First-principles data

[revTPSS] AuCu3Sn4 (space group C2/m): density of states within about 0.2 eV of the Fermi energy = 0.314 states/eV per atom
[PBE] MoRe (space group Cmm2), at 6 GPa: density of states within about 0.2 eV of the Fermi energy = 0.904 states/eV per atom
[LDA] MoRu (space group P6̄m2), biaxially strained by -2.4% in the (0001) plane: density of states within about 0.2 eV of the Fermi energy = 0.791 states/eV per atom, mean Fermi velocity ⟨v_F⟩ = 5.803 10⁵ m/s
[PBE] Ni₂Al₅ (space group R3̄m): density of states within about 0.2 eV of the Fermi energy = 0.374 states/eV per atom
[PBE] MoTiSe₄, two-dimensional (2D) nanosheet: density of states within about 0.2 eV of the Fermi energy = 0.584 states/eV per atom
[r2SCAN] BiSe (space group P6₃/mmc), with the lattice vectors of InSe (remark: doubtful): density of states within about 0.2 eV of the Fermi energy = 0.519 states/eV per atom, mean Fermi velocity ⟨v_F⟩ = 7.359 10⁵ m/s
[SCAN] ordered Hf₀.₅Zr₀.₅WP₂ (space group Pmm2), biaxially strained by -2.25% in the (010) plane (remark: doubtful): density of states within about 0.2 eV of the Fermi energy = 0.113 states/eV per atom
[revTPSS] Co6TaGeSi (space group P-6), no spin: density of states within about 0.2 eV of the Fermi energy = 1.229 states/eV per atom
[revPBE] NbCo₂Al (space group P4/mmm): density of states within about 0.2 eV of the Fermi energy = 0.758 states/eV per atom, mean Fermi velocity ⟨v_F⟩ = 3.722 10⁵ m/s
[revPBE] Cu (space group Fm-3m), +1% biaxial strain in the (001) plane (remark: doubtful: the differences between the cells may be largely numerical noise or rounding): density of states within about 0.2 eV of the Fermi energy = 0.295 states/eV per atom
[LDA] ordered Sr₀.₅Ba₀.₅PbS₃ (space group I4̄2m), at 3 GPa (remark: doubtful): density of states within about 0.2 eV of the Fermi energy = 0.097 states/eV per atom
[PBEsol] MnCo2Ge (space group Fm-3m) (remark: doubtful): density of states within about 0.2 eV of the Fermi energy = 0.314 states/eV per atom, mean Fermi velocity ⟨v_F⟩ = 5.157 10⁵ m/s, largest single-site spin moment (m_max) = 2.995 Bohr magnetons [expt.: ordered moment 3.6 μB (L21, for Mn)]
[PBEsol] ZrPb (space group Pnma): density of states within about 0.2 eV of the Fermi energy = 0.336 states/eV per atom
[PBEsol] NiAuIn (space group P6₃/mmc), with the lattice vectors of NiCoIn: density of states within about 0.2 eV of the Fermi energy = 0.403 states/eV per atom, largest single-site spin moment (m_max) = 0.000 Bohr magnetons
[r2SCAN] AlB2-type NbB₂, uniaxially strained by -1% along [0001]: density of states within about 0.2 eV of the Fermi energy = 0.325 states/eV per atom, mean Fermi velocity ⟨v_F⟩ = 8.550 10⁵ m/s, strain energy per atom = 1.155 meV atom⁻¹, uniaxial stress σ (positive in tension) = -3.576 GPa
[PBEsol] B20 MnSi (space group P2₁3), biaxially strained by -1.6% in the (001) plane: density of states within about 0.2 eV of the Fermi energy = 0.725 states/eV per atom, spin polarization ratio near the Fermi energy = -27.72 %, largest single-site spin moment (m_max) = 0.869 Bohr magnetons, half-trace of the in-plane stress tensor (compression negative) = -7.820 GPa [expt.: unstrained MnSi (cubic B20, P213): ordered moment 0.4 μB (for Mn, helimagnetic ordered state)]